Simulation summary

low-density a-InGaZnO₄ (ρ = 4.75 g/cm³), O atom (bonded to 3 In and 1 Zn at 2.05 to 2.61 Å), quenched sample no. 8, free of defects | LAK on r²SCAN geometries (remark: such values missed their lab check; a learned potential made the glass) | NQCC C_Q for ¹⁷O -2.51 MHz
amorphous phase of In-Ga-Zn-O with 4:2:3 cation stoichiometry, O atom (bonded to 2 In and 1 Zn at 1.87 to 2.13 Å), quenched sample no. 5, free of defects | HSE06 on r²SCAN geometries (remark: such values missed their lab check; a learned potential made the glass) | NQCC C_Q for ¹⁷O 4.36 MHz
amorphous phase of In-Ga-Zn-O with 5:1:6 cation stoichiometry, O atom (bonded to 4 Zn; 3.38 Å from the defect) at an O vacancy holding one H (charge +1; as H on metal; the missing O was bonded to 2 In and 2 Zn; nearest metals Zn at 2.0 Å, In at 2.3 Å, Zn at 2.4 Å, In at 2.5 Å and Zn at 2.9 Å) | LAK on r²SCAN geometries (remark: such values missed their lab check; a learned potential made the glass) | NQCC C_Q for ¹⁷O -3.32 MHz
In-Zn-O in the amorphous phase (In:Zn at. ratio 1:3), O atom (bonded to 4 Zn; 3.09 Å from the defect) at an O vacancy holding one H (charge -1; as H on metal; the missing O was bonded to 4 Zn; nearest metals Zn at 1.3 Å, Zn at 1.7 Å, Zn at 1.7 Å, Zn at 2.8 Å and In at 3.3 Å) | DFT-r2SCAN (remark: such values missed their lab check; a learned potential made the glass; it may ionize in a larger cell; metals trap two of the electrons, and in HSE06 such forms are almost never as stable as charge +1; includes a lasting rearrangement of the glass) | NQCC C_Q for ¹⁷O 2.05 MHz | ηQ 0.74
amorphous In-Ga-Zn oxide (In:Ga:Zn = 1:1:2), O atom (bonded to 4 Zn at 1.86 to 2.18 Å), defect-free, quenched sample 6 | LAK on r²SCAN geometries (remark: such values missed their lab check; a learned potential made the glass) | NQCC C_Q for ¹⁷O -1.78 MHz
amorphous phase of In-Ga-Zn-O with 1:3:2 cation stoichiometry, O atom (bonded to 2 Ga and 1 Zn at 1.84 to 1.96 Å), quenched sample no. 2, free of defects | DFT-r2SCAN (remark: such values missed their lab check; a learned potential made the glass) | NQCC C_Q for ¹⁷O 5.59 MHz | ηQ 0.45
non-crystalline Ga₂O₃, O atom (bonded to 3 Ga at 1.85 to 1.87 Å), quenched sample no. 4, free of defects | HSE06 on r²SCAN geometries (remark: such values missed their lab check; a learned potential made the glass) | NQCC C_Q for ¹⁷O 6.36 MHz
amorphous In-Ga-Zn oxide (In:Ga:Zn = 3:1:2), O atom (bonded to 1 In and 2 Ga at 1.85 to 2.22 Å), defect-free, quenched sample 1 | HSE06 on r²SCAN geometries (remark: such values missed their lab check; a learned potential made the glass) | NQCC C_Q for ¹⁷O 6.33 MHz
amorphous phase of In-Ga-Zn-O with 1:3:6 cation stoichiometry, O atom (bonded to 1 Ga and 3 Zn; 3.60 Å from the defect) at interstitial H (charge +1; as a hydroxyl; nearest metals Zn at 2.4 Å, Zn at 2.5 Å, Zn at 2.7 Å, Ga at 2.9 Å and In at 2.9 Å) | HSE06 on r²SCAN geometries (remark: such values missed their lab check; a learned potential made the glass) | NQCC C_Q for ¹⁷O 2.14 MHz